DFT results

1. In$_{3}$LuO$_{4}$F$_{4}$ (P1): LDA (remark: doubtful: it includes the strain energy of another functional's geometry) energy of mixing ΔE$_{mix}$ (reference states: InOF and LuOF, both in space group P21/c) 13.51 meV/atom